Simulation summary

PBEsol run on As2Ga5P3 (No. 119) finished: bulk modulus = 79 GPa
PET-OMAD-S (machine-learned potential) run on AgAlCd2Se4 (No. 121) finished: bulk modulus = 54 GPa
SevenNet-l3i5 (machine-learned potential) run on Ge2LaPtSi (No. 107) finished: elastic constant C44 = 23.93 GPa, Poisson's ratio (Hill average) = 0.393, longitudinal speed of sound in a polycrystal = 3.921 km/s, transverse speed of sound in a polycrystal = 1.649 km/s, elastic Debye temperature = 204.8 K
SCAN+rVV10 run on TiAl3-type Pt3Ta finished: formation energy = -0.8 eV/atom
HSE06 run on rock-salt NbC (Fm-3m), +2.25% uniaxial strain along [111] finished: density of states within about 0.2 eV of the Fermi level = 0.291 states/eV per atom, mean Fermi velocity = 10.11 10⁵ m/s, energy relative to the unstrained cell = 9.112 meV/atom, uniaxial stress, positive in tension = 11.11 GPa
PBEsol+SOC run on CuH6IrK2 (No. 164) (remark: without LO-TO splitting) finished: highest zone-center phonon = 1942 cm-1
PBEsol run on MgZn2Zr (No. 123) finished: bulk modulus = 81 GPa
SevenNet-0 (machine-learned potential) run on C4TiV2W (No. 25) (remark: without LO-TO splitting) finished: highest zone-center phonon = 626 cm-1
HSE06 run on KNbO3 (No. 99), uniaxial strain ε = -2% along [001] finished: lowest optical phonon at the zone centre (negative if imaginary) = -160.6 cm⁻¹
PET-OMat-S (machine-learned potential) run on chalcopyrite AgAlS2 (I-42d), -1.2% biaxial strain in the (110) plane finished: energy relative to the unstrained cell = 1.963 meV/atom, mean in-plane stress, positive in tension = -1.227 GPa
r²SCAN run on BeNaP (No. 187) (remark: doubtful: two programs disagree under PBEsol) finished: mean lattice thermal conductivity at 300 K = 15.63 W/(m K), lattice thermal conductivity across the c axis at 300 K = 20.35 W/(m K), lattice thermal conductivity along the c axis at 300 K = 6.202 W/(m K), mean lattice thermal conductivity at 300 K with a single isotope of each element = 15.63 W/(m K)
r²SCAN run on PbTe4Zn3 (No. 215) finished: formation energy = -0.4 eV/atom
HSE12s+SOC run on Nb3Se2Ta (No. 99), under biaxial strain of +1.5% in the (001) plane finished: calculated band gap = 0.0 eV
r²SCAN run on InAl2N3 (P3m1), -1% uniaxial strain along [0001] finished: lattice constant a = 3.234 Å, lattice constant c = 7.944 Å, density = 4.866 g/cm³, mean distance to the nearest neighbour = 1.911 Å, shortest distance from N to its first shell of neighbours = 1.844 Å, longest distance from N to its first shell of neighbours = 2.166 Å
EAM (force field) run on Ta2Mo (P-3m1) finished: elastic constant C44 = 72.15 GPa, Poisson's ratio (Hill average) = 0.330, longitudinal speed of sound in a polycrystal = 4.608 km/s, transverse speed of sound in a polycrystal = 2.320 km/s, elastic Debye temperature = 300.5 K
HISS run on Al5As3InSb3 (No. 156) finished: volume = 27 Å³/atom
WC run on Al2LaY (No. 123) finished: calculated band gap = 0.0 eV
r2SCAN+rVV10 run on NbNi4 (I4/m) finished: formation energy = -0.2 eV/atom
HSE06 run on NbRuTa (No. 69) finished: density of states within about 0.2 eV of the Fermi level = 0.677 states/eV per atom
PBEsol run on BaCrF6 (No. 166), under biaxial strain of -1% in the (0001) plane finished: magnetic moment = 0.2 μB/atom
PBEsol run on BaGaSr2 (No. 99) finished: formation energy = -0.2 eV/atom
PET-OMat-S (machine-learned potential) run on Hf3NiRu2 (No. 123) finished: lowest optical phonon at the zone centre (negative if imaginary) = 65.96 cm⁻¹
r²SCAN run on AgAlSe2O8 (C2/m) (remark: without LO-TO splitting) finished: highest zone-center phonon = 971 cm-1
HISS+SOC run on AgCl4In (No. 82), at a pressure of 3 GPa finished: calculated smallest direct gap = 4.535 eV